1. non-crystalline HfO₂ with 6.7 surface OH groups per square nanometer, reaction [C6H6N]* + HfCp2Cl2 → Cl* + [C6H6N]Hf(C5H5)2Cl (HfCp2Cl2 = dichlorobis(cyclopentadienyl)hafnium) at a full inhibitor layer of aniline (bound by aniline + OH* → C6H6N* + H2O; 4.2 per nm²), 1.19 nm² surface unit cell: r²SCAN+rVV10 (remark: not checked against measurements; one patch of a glass that a learned potential made) ΔETS (vs. separated reactants) 1.52 eV, activation energy Ea referenced to the adsorbed state 2.25 eV, final-state energy with products adsorbed, relative to reactants at infinite separation -0.45 eV, reaction energy from the separated reactants to the separated products 0.63 eV
2. reaction SiBr* + H* → HBr* + Si* on Si-terminated hexagonal MoSi2(10-11): harmonic transition-state theory on rev-vdW-DF2 (remark: this method missed its lab check on barriers) log10 of the forward rate constant in s⁻¹ at 200 °C, per site at unit coverages -5.3, log10 of the forward rate constant in s⁻¹ at 300 °C, per site at unit coverages -2.0, log10 of the forward rate constant in s⁻¹ at 400 °C, per site at unit coverages 0.2, log10 of the reverse reaction rate per site in s⁻¹ at unit coverages and 300 °C 8.6
3. gas-phase reaction BH2(NH2) → BH + NH3: CCSD(T)//PBE0-D3(BJ) (remark: not checked against measurements; the saddle lies below the separated products) ΔH‡_298K for a single step 452.8 kJ mol⁻¹
4. gas-phase reaction SiH2(SMe2) → SiH2 + Me2S: PBE0-D3(BJ) (remark: not checked against measurements) bond dissociation enthalpy, ΔH_298 132.2 kJ mol⁻¹, reaction entropy ΔSr (298 K, 1 bar) 142 J/(mol K)
5. the gas-phase dissociative electron attachment e⁻ + GaCl2(NMe2) → GaCl(NMe2) + Cl⁻: PBE0-D3(BJ)//ωB97X-D3(BJ) (remark: not checked against measurements) reaction threshold energy from thermochemistry at 0 K 0.78 eV
6. model native oxide of Cu: Cu₂O(100), bridging OH coverage 5.6 per nm², reaction HfCl4 → HfCl3* + Cl* (with one of the surface's OH pulled off it and onto the Hf), 1.43 nm² surface unit cell: HSE06-D3(BJ)//r²SCAN+rVV10 (remark: not checked against measurements) final-state energy with products adsorbed, relative to reactants at infinite separation -2.18 eV
7. Cu in Fm-3m, in tension along [210], other stresses relaxed: r²SCAN minimum eigenvalue of the acoustic tensor at 7.5% tensile strain 3.8 GPa
8. the reaction Ru(C6H6)(chd)* → Ru(chd)* + C6H6* on Ru(0001) precovered with 10.1 H per nm², 1.59 nm² cell, chd: 1,3-cyclohexadiene: harmonic transition-state theory on rev-vdW-DF2 (remark: this method missed its lab check on clean surfaces' barriers; the search may have missed a lower arrangement of the layer; the path may rise further; any barrier to entering the layer is left out; only an estimate, as no saddle converged; may be too fast, as any rise to the separated fragments isn't counted) base-10 logarithm of the reaction probability per incident gas molecule at 300 °C, if not blocked by the layer -0.1
9. cubic PtSbSe in P2₁3, cubic, r2SCAN-optimized geometry: r²SCAN average Fermi velocity 4.82 ×10⁵ m/s
10. clean Ir(111) surface, I atom (bonded to Si, and to Ir of the surface; one of 2 alike) of intact adsorbed SiH2I2, coverage 0.98 × 10¹⁴ cm⁻²: PBEsol ΔSCF on r²SCAN+rVV10 geometries (remark: not checked against measurements; at best metastable, as a reacted form is lower) I 3d5/2 binding energy shift relative to I bonded to Si in gas-phase SiH₂I₂ (work function of the adsorbate-free surface added) -0.56 eV
11. interstitial Cu in amorphous Ta₄N₅, seeded in the largest open-volume sites and relaxed, site-averaged: r²SCAN (remark: a learned potential made the glass) Cu Bader charge at the local minimum 0.26 e, Bader volume of Cu at its equilibrium site 12.7 Å³, local magnetic moment of Cu in the relaxed position 0.0 Bohr magnetons, distance from Cu to its nearest neighbor at rest 1.97 angstrom
12. rutile SnO₂, Zr substitutional on Sn (Zr_Sn), 1e20 neutral defects per cm³ at 300 K, in the relaxation time approximation: HSE06 (partly with r²SCAN force constants) + T-matrix and Boltzmann transport (remark: the same calculation in r2SCAN missed its lab check) cut-off frequency below which phonon modes account for 50% of the lattice heat conduction 3.0 THz, Λph at 50% cumulative κph 84 nm